formula & symmetry & system & theory & remark & result \\
\hline
SbTaO4 & Cmc21 & - & GGA-PBEsol & - & Debye temperature Θ_D from the average sound velocity 311.8 K \\
In6Rh & P4/mmm & - & SevenNet-0 (machine-learned potential) & doubtful: it relaxed to a cell whose proportions differ from the given one's by over 8% & softest optical mode frequency at q = 0 (negative if unstable) -31.74 cm-1 \\
Al2GaPAs2 & I-4m2 & - & MN15-L & - & electron effective mass 0.34 m₀ \\
Ga3InNAs3 & Amm2 & - & GGA-PBEsol & - & ΔH_f -0.03 eV atom⁻¹ \\
SnCu2BeTe4 & I-42m & - & GGA-PBEsol & - & ΔH_f -0.14 eV atom⁻¹ \\
Cu2AgSbTe4 & I-42m & - & DFT-LDA & - & softest optical mode frequency at q = 0 (negative if unstable) 42.31 cm-1 \\
Cs3NaMoWO8 & P3m1 & - & DFT-LDA & doubtful: it includes the strain energy of another functional's geometry & ΔH_f -2.40 eV atom⁻¹ \\
Sn2SSeTe2 & C2 & - & rev-vdW-DF2 & - & theoretical E_g 0.41 eV \\
TiPdPtTe3Se3 & R3 & - & GW (G0W0 from HSE06) & - & theoretical E_g 0.75 eV \\
SrKSb & P4/nmm & - & r²SCAN0 & - & theoretical E_g 2.68 eV \\
ZnLiFrTeSe & C2221 & - & GGA-PBEsol & - & ΔH_f -0.94 eV atom⁻¹ \\
GaAuNi2 & P4/mmm & (001) biaxial strain, ε = +1.2% & HSE12s & without LO-TO splitting & top zone-centre optical mode 237 cm-1 \\
BaZn4La & F-43m & - & GGA-PBEsol & - & DOS near E_F (about ±0.2 eV) 0.809 states/eV per atom; direction-averaged ω_p 4.084 eV; direction-averaged resistivity scaling figure of merit (ρ_0λ) 13.84 10⁻¹⁶ Ω m² \\
AlLaLi2Te4 & P2/m & - & GGA-PBEsol & - & ΔH_f -0.91 eV atom⁻¹ \\
SnGe & F-43m & - & WC & - & DOS near E_F (about ±0.2 eV) 0.048 states/eV per atom \\
Al5Ga2P4Sb3 & R3m & - & GGA-PBEsol & - & ΔH_f -0.28 eV atom⁻¹ \\